DFT results

crystal, case, functional, remark, decadic logarithm of the barrier-crossing frequency per vacant site in s⁻¹ from the gas at 1 Torr and 25 °C, decadic logarithm of the barrier-crossing frequency per vacant site in s⁻¹ from the gas at 1 Torr and 250 °C, decadic logarithm of the barrier-crossing frequency per vacant site in s⁻¹ from the gas at 1 Torr and 600 °C, log10 of the rate constant in s⁻¹ for reaction from the adsorbed state at 25 °C, log10 of the rate constant in s⁻¹ for reaction from the adsorbed state at 250 °C, log10 of the rate constant in s⁻¹ for reaction from the adsorbed state at 600 °C
α-quartz SiO2(10-10) with a vicinal silanol density of 7.6 nm⁻², "etch step (*O)SiF3 + H2O(g) → *OH + SiF3(OH)(g) (H2O breaking the last Si-O back bond; once the site has reacted with 2 HF), 1.31 nm² cell", transition-state theory on HSE06-D3(BJ)//r²SCAN+rVV10 with a ωB97M-V cluster correction, r2SCAN+rVV10 missed its lab check on barriers, -9.8, -5.1, -2.5, -9.2, -0.2, 4.5